NaDyO2 (Fd-3m) by r²SCAN+rVV10, without spin-orbit coupling, averaged at 300 K, over all directions => mean hole mass 4.73 mₑ
TlHo2(AsO4)3 (I41/a) by r²SCAN+rVV10, averaged at 300 K => mean hole mass 4.81 mₑ